Within PBEsol, Mg2Zn3S4Se [R3m] (+1.5% strain applied along the [11-20] axis) is found to have a calculated bandgap of 1.74 eV.
Ge3SiO8 [P2/m] was studied in PBEsol, where its hole eff. mass (directional harmonic avg.) equals 1.281 m0.